Computed values

Within r²SCAN+rVV10, Hg(IO$_{3}$)$_{2}$ [No. 4] is found to have a shear modulus of 18.7 GPa, a Young's modulus of 49.6 GPa, a Poisson ratio of 0.33, a density of 6.56 g/cm³, a hydrostatic bulk modulus of 47.1 GPa and a universal anisotropy index of 0.50.
MgMn$_{3}$O$_{7}$ [No. 148] was studied in r²SCAN+U, where its shear modulus equals 41.0 GPa, its Young's modulus equals 109 GPa, its Poisson ratio equals 0.33, its density equals 4.19 g/cm³, its hydrostatic bulk modulus equals 92.2 GPa and its universal anisotropy index equals 15.